Calculated properties

LDA predicts that polar orthorhombic ZrO2 (space group 29) with cation-site Yb at 18.8% and compensating O vacancies on 4.69% of the O sublattice (unstressed, one Zr26Yb6O61 special quasi-random structure, single-domain, long axis labelled 1, positive 3 along the polarization relative to the fluorite parent phase) (remark: not checked against measurements; the polar phase is strongly distorted; functionals disagree widely) has a piezo coefficient d33 of -0.9 pm/V and a thin-film piezoelectric coefficient d33,f along c, substrate-clamped of -0.59 pm/V. ωB97M-V/SMD//B3LYP-D4 predicts that the aqueous cleavage of the P-O bond of PO(OH)2-OSi(OH)3 (a cluster model of phosphosilicate glass) by F⁻ (plus 3 explicit H2O, etchant conc. 1 M, proceeding associatively) (remark: this method missed its lab check) has a Gibbs free energy of the reactant complex relative to the separated reactants at 25 °C of -32.8 kJ/mol, a ΔG‡(TS1) vs. separated reactants (P–F formation + H transfer, 25 °C) of 73.3 kJ/mol, a Gibbs free energy change for forming the intermediate adduct from the separated reactants at 25 °C of 59.3 kJ/mol, a G(TS2) − G(separated reactants) for P–O bond breaking with H transfer at 25 °C of 76.2 kJ/mol and a Gibbs energy ΔG of the post-reactive complex relative to the reactants at infinite separation (25 °C) of -32.5 kJ/mol. r²SCAN + transition-state theory with r²SCAN vibrations gives Ru2Si (Pnma, orthorhombic) (ideal stoichiometry) (remark: this method missed its lab check on diffusion in compounds; a lower path may exist) an activation energy for net-transport (non-tracer) diffusion of whole formula units along the b axis at 300 °C of 3.58 eV, a log10 of the mass-transport (not tracer) diffusion coefficient of whole formula units in cm²/s at 100 °C along the b axis of -49.0, a log10 of the mass-transport (not tracer) diffusion coefficient of whole formula units in cm²/s at 300 °C along the b axis of -32.2, a log10 of the mass-transport (not tracer) diffusion coefficient of whole formula units in cm²/s at 400 °C along the b axis of -27.5, a D0 for net transport of whole formula units (not tracer), ∥ b of 0.2 cm²/s and a pressure-derived activation volume Va of the formula-unit mass-transport diffusivity (non-tracer), along [010] of 0.93 atomic volumes. ωB97X-D3(BJ) gives gaseous EtPO3H2⁺ (doublet, cation of: ethylphosphonic acid) an O–H bond length of 0.973 Å. r2SCAN gives wurtzite GaN with Ca on 16.7% of the cation sites and Ti on 16.7% of the cation sites ((0001) film at +2% biaxial strain, one quasi-random Ga32Ca8Ti8N48 cell, single domain) (remark: the same calculation in r2SCAN+rVV10 missed its lab check) a d33,f along the film normal of 6.64 pm/V. LAK on r²SCAN geometries gives a Ga atom (bonded to 4 O; to 5 O without the defect; 3.80 Å from the defect) at an O vacancy (charge +2; the missing O was bonded to 3 Ga; nearest metals Ga at 2.1 Å, Ga at 2.4 Å, Ga at 3.0 Å, Ga at 3.2 Å and Ga at 3.5 Å) in amorphous Ga2O3 (remark: such values missed their lab check; a learned potential made the glass; the structure isn't a minimum in HSE06; includes a lasting rearrangement of the glass) a ⁷¹Ga quadrupole coupling constant (C_Q) of 24.2 MHz. RPBE + dilute-defect thermodynamics gives CuAl2 (I4/mcm) (0.2 at.% excess Cu) (remark: the same calculation in r2SCAN missed its lab check on diffusion in compounds) an effective activation energy of Al vacancy diffusion along the c axis at 300 °C (formation + migration) of 1.49 eV, an effective activation energy of Cu vacancy diffusion along the c axis at 300 °C (formation + migration) of 1.85 eV, a total effective activation energy Qc for diffusion parallel to the c axis by the Al antisite/vacancy defect pair at 300 °C, sum of formation and migration terms of 3.01 eV, an effective activation energy for divacancy-mediated diffusion along the c axis at 300 °C (formation + migration) of 2.52 eV, an apparent activation energy for diffusion parallel to c by the Al interstitial mechanism at 300 °C, formation and migration energies combined of 2.40 eV and an apparent activation energy for diffusion parallel to c by the Cu interstitial mechanism at 300 °C, formation and migration energies combined of 1.21 eV. r2SCAN gives an In atom (bonded to 5 O; 2.96 Å from the defect) at interstitial H (charge -1; as H on metal; nearest metals Zn at 1.7 Å, In at 1.8 Å, Zn at 2.7 Å, Zn at 2.8 Å and Zn at 2.8 Å) in amorphous indium-zinc oxide (1:1 In:Zn) (remark: not checked against measurements; a learned potential made the glass; usually not the lowest form at this charge; without the cell's charged background, about 0.2 eV higher per unit of positive charge; with the core hole its sign may differ) an In 1s BE shift (initial state only) vs. mean In BE of the defect-free film of 0.15 eV and an In 1s BE shift (initial state only, same atom, defective minus pristine) of -0.20 eV. RPBE//rev-vdW-DF2 predicts that adsorbed SiH3CH2CHCH2 on Ni/Si-terminated NiSi(111) (remark: the same calculation in rev-vdW-DF2 missed its lab check on binding energies; some starts fell apart, so it may be short-lived) has a harmonic free energy of adsorption at 10 Pa and 200 °C of 0.69 eV, a harmonic free energy of adsorption at 10 Pa and 300 °C of 0.98 eV and a harmonic free energy of adsorption at 10 Pa and 400 °C of 1.27 eV. B2GP-PLYP-D3(BJ)//ωB97X-D3(BJ) gives the unimolecular gas-phase decomposition of RuF3(NH2) to RuF3 + NH2 (remark: not checked against measurements; a ground state's spin is unsure) a BDE at 0 K of 2.40 eV. r2SCAN gives N on Si's site in β-Si3N4 (P63/m) (net spin 1 μB at charge 0 and 0 μB at charge -1, in a metastable form at charge -1) (remark: such values missed their lab check) an emission FWHM at 0 K for electron capture in charge state 0 of 0.51 eV and a FWHM at 0 K of the luminescence from hole capture by a centre of charge -1 of 0.53 eV. r2SCAN predicts that Al substituting for Ni at the Σ9 (221)[1-10] symmetric tilt grain boundary in CsCl-type NiAl (4.06 solute atoms per nm²) (remark: a lower structure may exist) has a shortest aluminum-nickel distance of 2.33 Å, a d_min(Al-Al) of 2.57 Å and a GB expansion along the plane normal, referenced to the clean GB of 0.23 Å.